Computed values

AgAu2Ga2La (No. 164) by r²SCAN+D3(BJ)+SOC -> calculated VBM–CBM gap 0.00 eV
Ge2Li3NaSe8Zn2 (No. 1) by DFT-r2SCAN -> bulk modulus 36 GPa